Calculated properties

clean Cu(111) surface, reaction CH3S* → CH3* + S* at a full inhibitor layer of methanethiol (bound by MeSH → CH3S* + ½ H2; 6.1 per nm²), 1.48 nm² cell by r2SCAN+rVV10 => dTS(S–C) of the bond cleaved in the reaction 2.48 Å, minimum possible magnitude of the transition state's imaginary frequency 272 cm⁻¹, Ea(with ZPE) − Ea(without ZPE) -0.07 eV